When gaseous Ir(OH)2 (name: dihydroxoiridium) is calculated with B2GP-PLYP-D3(BJ)//ωB97X-D3(BJ) (remark: not checked against measurements; a ground state's spin is unsure), the adiabatic ionisation energy is 8.34 eV, the vertical first electron affinity is 1.67 eV and the EA (adiabatic) is 1.99 eV.
We ran CCSD(T)//ωB97X-D3(BJ) on gaseous Zn(OMe) (name: methoxozinc) (remark: not checked against measurements; the ion is at best metastable) and found that its adiabatic ionisation energy is 8.33 eV.
We ran PBE0-D3(BJ)//ωB97X-D3(BJ) on gaseous CFI2 (name: fluorodiiodomethyl radical) and found that its adiabatic ionisation energy is 7.71 eV.
We ran ωB97M-V//ωB97X-D3(BJ) on gaseous C2H3O (SMILES [CH]1CO1) (remark: not checked against measurements) and found that its adiabatic ionisation energy is 7.48 eV.
When gaseous GeBr2 (name: dibromogermylene) is calculated with ωB97M-V//ωB97X-D3(BJ) (remark: not checked against measurements), the adiabatic ionisation energy is 9.64 eV, the vertical first electron affinity is 1.35 eV, the EA (adiabatic) is 1.62 eV and the VDE of the anion is 1.81 eV.
We ran CCSD(T)//ωB97X-D3(BJ) on gaseous AsCl2Br (name: bromodichloroarsine) (remark: not checked against measurements) and found that its adiabatic ionisation energy is 10.13 eV, its vertical first electron affinity is 0.27 eV, its EA (adiabatic) is 1.85 eV and its VDE of the anion is 3.86 eV.
We ran ωB97M-V//ωB97X-D3(BJ) on gaseous Ti(O)H2 (name: dihydridooxotitanium) (remark: not checked against measurements; unsure, as CCSD(T) disagrees) and found that its adiabatic ionisation potential (AIP) for forming the rearranged cation is 7.00 eV.
We ran PBE0-D3(BJ)//ωB97X-D3(BJ) on gaseous GaHMe2 (name: hydridodimethylgallium) (remark: not checked against measurements) and found that its adiabatic ionisation energy is 8.81 eV.
When gaseous CHF2CF2CHF2 (name: 1,1,2,2,3,3-hexafluoropropane) is calculated with ωB97M-V//ωB97X-D3(BJ), the adiabatic ionisation energy is 11.44 eV.
When gaseous GaI3 (name: gallium triiodide) is calculated with B2GP-PLYP-D3(BJ)//ωB97X-D3(BJ) (remark: not checked against measurements), the adiabatic ionisation energy is 9.25 eV and the EA (adiabatic) is 2.07 eV.
We ran ωB97M-V//ωB97X-D3(BJ) on gaseous SbF5 (name: antimony pentafluoride) (remark: not checked against measurements) and found that its adiabatic ionisation energy is 13.83 eV, its EA (adiabatic) is 3.26 eV and its VDE of the anion is 4.69 eV.
We ran PBE0-D3(BJ)//ωB97X-D3(BJ) on gaseous PtF3 (name: platinum trifluoride) (remark: not checked against measurements; a ground state's spin is unsure) and found that its adiabatic ionisation energy is 11.51 eV.